DFT results

ZrSe2 (P-3m1) was studied in a calculation of effective masses (r2SCAN on HSE06+D3's structure, without spin-orbit coupling), where its smallest principal effective mass of holes equals 0.16 m₀, its hole effective mass in the heaviest direction equals 1.42 m₀, its vertical energy spacing from the valence band edge to the next band below equals 0.23 eV, its minimum CB to CB+1 separation ΔE_min around the CBM equals 2.35 eV, its closest approach in energy of the top valence band to the next lower band around the VBM equals 0.14 eV and its average effective mass of the heavier carrier (r2SCAN) equals 0.49 m₀.